Calculated properties

Calculations on GeCl4 + CH3SH → GeCl3SCH3 + HCl (gas-phase protonolysis) with r2SCAN-D4//ωB97X-D3(BJ) yield a ΔHr(T = 298 K) of 5.8 kJ mol⁻¹.
Calculations on the gas-phase protolysis TiH3F + H2 → TiH4 + HF with ωB97M-V//ωB97X-D3(BJ) (remark: this method missed its lab check on transition metals' reaction enthalpies) yield a ΔHr(T = 298 K) of 231.9 kJ mol⁻¹, a Gibbs free energy of reaction at 100 °C and 1 bar of 228.3 kJ mol⁻¹, a Gibbs free energy of reaction at 200 °C and 1 bar of 227.6 kJ mol⁻¹, a Gibbs free energy of reaction at 300 °C and 1 bar of 226.9 kJ mol⁻¹ and a Gibbs free energy of reaction at 400 °C and 1 bar of 226.2 kJ mol⁻¹.
Calculations on the gas-phase ligand exchange SiH2I2 + Al(N(CH3)2)3 → SiH2IN(CH3)2 + Al(N(CH3)2)2I with r2SCAN-D4//ωB97X-D3(BJ) (remark: not checked against measurements) yield a ΔHr(T = 298 K) of -62.6 kJ mol⁻¹.
Calculations on the gas-phase protolysis WH2(CH3)4 + H2 → WH3(CH3)3 + CH4 with ωB97M-V//ωB97X-D3(BJ) (remark: this method missed its lab check on transition metals' reaction enthalpies) yield a ΔHr(T = 298 K) of -74.1 kJ mol⁻¹, a Gibbs free energy of reaction at 100 °C and 1 bar of -79.5 kJ mol⁻¹, a Gibbs free energy of reaction at 200 °C and 1 bar of -80.7 kJ mol⁻¹, a Gibbs free energy of reaction at 300 °C and 1 bar of -81.5 kJ mol⁻¹ and a Gibbs free energy of reaction at 400 °C and 1 bar of -82.0 kJ mol⁻¹.
Calculations on the gas-phase reaction Al(N(CH3)2)3 + N2H4 → Al(N(CH3)2)2(NH2NH) + HN(CH3)2 with ωB97M-V//ωB97X-D3(BJ) yield a ΔHr(T = 298 K) of 2.5 kJ mol⁻¹, a Gibbs free energy of reaction at 100 °C and 1 bar of -5.9 kJ mol⁻¹, a Gibbs free energy of reaction at 200 °C and 1 bar of -8.3 kJ mol⁻¹, a Gibbs free energy of reaction at 300 °C and 1 bar of -10.7 kJ mol⁻¹ and a Gibbs free energy of reaction at 400 °C and 1 bar of -13.3 kJ mol⁻¹.
Calculations on the gas-phase protolysis TiBr4 + PH3 → Ti(PH2)Br3 + HBr with PW6B95-D3(BJ)//ωB97X-D3(BJ) (remark: the same calculation in ωB97M-V missed its lab check on transition metals' reaction enthalpies) yield a ΔHr(T = 298 K) of 117.7 kJ mol⁻¹.
Calculations on Hf(OH)F3 + H2O → Hf(OH)2F2 + HF (gas-phase protonolysis) with PW6B95-D3(BJ)//ωB97X-D3(BJ) (remark: the same calculation in ωB97M-V missed its lab check on transition metals' reaction enthalpies) yield a ΔHr(T = 298 K) of 45.0 kJ mol⁻¹.
With PW6B95-D3(BJ)//ωB97X-D3(BJ), we obtain for the gas-phase oxygen atom transfer (OAT) reaction of RuCl2(CO)2 with N2O forming RuOCl2(CO)2 and N2 (remark: the same calculation in ωB97M-V missed its lab check on transition metals' reaction enthalpies; spin-contaminated; a ground state's spin is unsure) a ΔHr(T = 298 K) of -52.3 kJ mol⁻¹.
With PW6B95-D3(BJ)//ωB97X-D3(BJ), we obtain for the gas-phase ligand exchange Co(acac)2 + SiH2I2 → Co(acac)I + SiH2IOC(CH3)(CHC(CH3)(O)) (acac: acetylacetonate) (remark: not checked against measurements) a ΔHr(T = 298 K) of 18.6 kJ mol⁻¹.
With r2SCAN-D4//ωB97X-D3(BJ), we obtain for MoBr4 + SiF2 → Mo(SiBrF2)Br3 (insertion, gas phase) (remark: the same calculation in ωB97M-V missed its lab check on transition metals' reaction enthalpies) a ΔHr(T = 298 K) of -149.8 kJ mol⁻¹.
With ωB97M-V//PBE0-D3(BJ), we obtain for the gas-phase reaction CH3C(CH3)NCHCH2 → CH3C(CH2)NCHCH2 + H (remark: not checked against measurements) a ΔHr(T = 298 K) of 358.9 kJ mol⁻¹.
With r2SCAN-D4//ωB97X-D3(BJ), we obtain for the gas-phase ligand exchange Ta((CH3)3CN)(N(CH3)2)3 + SiH2I2 → Ta((CH3)3CN)(N(CH3)2)2I + SiH2IN(CH3)2 (remark: not checked against measurements) a ΔHr(T = 298 K) of -84.0 kJ mol⁻¹.
With r2SCAN-D4//ωB97X-D3(BJ), we obtain for the gas-phase protolysis Sc(acac)3 + HI → Sc(acac)2I + Hacac (Hacac: acetylacetone (enol), acac: acetylacetonate) (remark: the same calculation in ωB97M-V missed its lab check on transition metals' reaction enthalpies) a ΔHr(T = 298 K) of 30.6 kJ mol⁻¹.
With r2SCAN-D4//ωB97X-D3(BJ), we obtain for the gas-phase ligand-exchange reaction ZrHF3 + AlH3 → ZrH2F2 + AlH2F (remark: not checked against measurements) a ΔHr(T = 298 K) of 48.7 kJ mol⁻¹.
With PW6B95-D3(BJ)//ωB97X-D3(BJ), we obtain for the vapor-phase conversion of CoH(PF3)3 into CoH2(CH3)(PF3)3 via CH4 oxidative addition (remark: the same calculation in ωB97M-V missed its lab check on transition metals' reaction enthalpies; the path may end in a higher isomer of the product) a ΔHr(T = 298 K) of 27.4 kJ mol⁻¹.
Calculations on Ta(N(CH3)2)5(g) + OH(g) → Ta(CH3NCH2)(N(CH3)2)4(g) + H2O(g) with PBE0-D3(BJ)//ωB97X-D3(BJ) (remark: the same calculation in ωB97M-V missed its lab check on transition metals' reaction enthalpies) yield a ΔHr(T = 298 K) of -128.5 kJ mol⁻¹.